Calculated properties

## reaction NH3* + Br* → NH2* + HBr* on the Mo(321) surface
harmonic transition-state theory on r2SCAN+rVV10//rev-vdW-DF2 results
remark: the same calculation in rev-vdW-DF2 missed its lab check on barriers; only an estimate, as no saddle converged
common logarithm of the rate constant of the forward reaction in s⁻¹ per site, at 200 °C and unit coverages: -3.8
common logarithm of the rate constant of the forward reaction in s⁻¹ per site, at 300 °C and unit coverages: -0.9
common logarithm of the rate constant of the forward reaction in s⁻¹ per site, at 400 °C and unit coverages: 1.2
log10 of the reverse rate coefficient in s⁻¹ per surface site at 300 °C, for unit coverages of the reacting species: 11.7